## (101) surface of α-cristobalite SiO2 with a single-silanol density of 4.9 nm⁻², C atom (in C8H20MoN3; bonded to N and 3 C; one of 2 alike) of the adsorbed product of the step O-Mo(NtBu)2(NMe2)* + NH3 → O-Mo(NtBu)2(NH2)* + HNMe2 (earlier: Mo(NtBu)2(NMe2)2 binds at O-H and loses NMe2 as HNMe2), 0.61 nm⁻² coverage
r²SCAN on r²SCAN+rVV10 geometries results
remark: the product may have lower forms
Bader charge on C in the ground state: 0.45 e
final-state Bader charge of C, including the core-hole charge: -0.67 e
extra electrons in the adsorbate's Bader volumes with the core hole relative to the ground state (overestimate of charge transfer): 0.12
spread of the C 1s initial-state shifts across like atoms (highest minus lowest): 0.19 eV

## clean Si-Co-Si trilayer-terminated CoSi2(111), C atom (bonded to 2 H, N and C; one of 4 alike) of intact adsorbed SiH2(NEt2)2, 0.91 nm⁻² coverage
r²SCAN on r²SCAN+rVV10 geometries results
remark: partly dissociated, with a bond stretched by over 18%; at best metastable, as a reacted form is lower
Bader charge on C in the ground state: 0.34 e
final-state Bader charge of C, including the core-hole charge: -0.77 e
extra electrons in the adsorbate's Bader volumes with the core hole relative to the ground state (overestimate of charge transfer): 0.47
spread of the C 1s initial-state shifts across like atoms (highest minus lowest): 0.07 eV